DFT results

We ran r2SCAN on an O atom (bonded to 2 In, 1 Ga and 1 Zn; to 1 In, 1 Ga and 1 Zn without the defect; 3.04 Å from the defect) at an O vacancy holding one H (charge -1; as H on metal; the missing O was bonded to 2 In and 1 Zn; nearest metals Zn at 1.4 Å, Ga at 1.5 Å, In at 2.4 Å, Zn at 2.9 Å and Zn at 3.5 Å) in amorphous InGaZnO4 (cooled at 3 K/ps) (remark: such values missed their lab check; a learned potential made the glass; metals trap two of the electrons, and in HSE06 such forms are almost never as stable as charge +1; the sign means little, as η is near 1) and found that its ¹⁷O QCC (C_Q) is -3.38 MHz and its EFG asymmetry parameter η is 0.91.